Computed values

Q: What does r²SCAN give for As1 F12 Rb6 (R-3, No. 148)?
A: The DOS at the Fermi level is 0.61 per eV per atom.

Task: estimate the r²SCAN result for P3 Pt2 Sr3 (Cmcm, No. 63).
Answer: DOS at the Fermi level 0.28 per eV per atom

Q: What does r²SCAN give for Ba2Sr3Al5Sn (P-6m2)?
A: The DOS at the Fermi level is 0.36 per eV per atom.

Task: estimate the r²SCAN result for In12 Pd1 Sc4 (Im-3m, No. 229).
Answer: DOS at the Fermi level 0.31 per eV per atom

Q: What does r²SCAN give for Fe14 Ga1 V1 (Cmmm, No. 65)?
A: The DOS at the Fermi level is 0.47 per eV per atom.

Q: What does r²SCAN+U give for NiMnTaO6 (P42nm)?
A: The DOS at the Fermi level is 0.048 per eV per atom.

Q: What does r²SCAN give for Mg1 Pd4 Zn2 Zr1 (P4/mmm, No. 123)?
A: The DOS at the Fermi level is 0.43 per eV per atom.

Task: estimate the r²SCAN result for Pt2CuAg (R3m).
Answer: DOS at the Fermi level 0.39 per eV per atom

Task: estimate the r²SCAN result for Ga2 Nb2 V1 (P4/mbm, No. 127).
Answer: DOS at the Fermi level 0.44 per eV per atom

Task: estimate the r²SCAN result for Ir1 Mg1 Sc1 Zn1 (F-43m, No. 216).
Answer: DOS at the Fermi level 0.52 per eV per atom

Task: estimate the r²SCAN result for Ba4 Pd3 Pt1 (Pmm2, No. 25).
Answer: DOS at the Fermi level 0.12 per eV per atom

Task: estimate the r²SCAN result for Al2 Hf1 Nb2 (P4/mbm, No. 127).
Answer: DOS at the Fermi level 0.56 per eV per atom